r2SCAN run on orthorhombic TbCoC2 (Amm2) finished: resistivity at 300 K of a square wire 8 nm wide in r2SCAN = 73.3 μΩ cm
PBEsol run on orthorhombic HoScHg(100) (Pnma) finished: surface energy = 1.34 J/m2
r2SCAN+rVV10 run on TlTmS2 (R-3m) finished: energy of formation = -1.74 eV/atom
r2SCAN run on cubic Nb3Mo (Fm-3m) finished: net moment = 0.00 μB/atom